DFT results

PBEsol run on Sb2O5 (space group Fdd2), +2% biaxial strain in the (001) plane, other dimensions held finished: computed energy band gap = 1.1 eV; vs expt.: Sb2O5 (phase not stated): band gap = 3.0 eV (anodic passive film on the metal)
HSEsol+SOC run on Ga2TaNbO8 (space group P2) finished: volume per atom = 10 Å^3/atom
PBEsol+DMFT run on CaNiPt2Al2 (space group Cmmm, orthorhombic) finished: largest long-lived d-shell local moment in the paramagnetic state = 0.021 Bohr magnetons, maximum equal-time d-shell moment = 0.948 Bohr magnetons, mass enhancement m*/m = 1.072
HSE06 run on YInSc2Te2 (space group P4mm, tetragonal) finished: volume per atom = 26 Å^3/atom
HISS run on Al3BN2P2 (space group P-4m2), +1.6% biaxial strain in the (001) plane (remark: without LO-TO splitting) finished: top zone-centre optical mode = 757 cm-1
LDA run on ZrAuAl (space group F-43m) finished: harmonic mean of the directional hole effective masses = 0.245 m_0, VRH shear modulus G = 60.75 GPa, VRH Young's modulus = 158.8 GPa, elastic constant C11 = 204.0 GPa, elastic constant C12 = 103.2 GPa
rev-vdW-DF2 run on Mn5As (space group Cmmm, orthorhombic) (remark: doubtful) finished: magnetic moment per atom = 0.5 μB/atom
r2SCAN+rVV10 run on Ti3VC2Si2 (space group P3m1, trigonal) finished: volume per atom = 12 Å^3/atom